Compound	Method	Result
the gas-phase protolysis W(NH2)3Br2 + NH3 → W(NH2)4Br + HBr	ωB97X-D3(BJ)	d(W–N) of the new bond in the first product 1.95 angstrom; Mayer bond order of the new W-N bond in the first product 1.20; Hirshfeld charge of W in the first product 0.62 e; new H–Br bond length in the second product 1.42 angstrom; H–Br Mayer bond order in the second product (new bond) 0.99
the gas-phase protolysis W((CH3)3CN)2(N(CH3)2)2 + CH3OH → W((CH3)3CN)2(N(CH3)2)(CH3O) + HN(CH3)2	ωB97X-D3(BJ)	W–N bond distance (reacting bond, first reactant) 1.97 angstrom; Mayer bond index for the W-N bond that reacts in the first reactant 1.06; W partial charge in the first reactant (Hirshfeld scheme) 0.65 e; H–O bond length (reacting bond, second reactant) 0.96 angstrom; H–O Mayer bond order in the second reactant (reacting bond) 0.98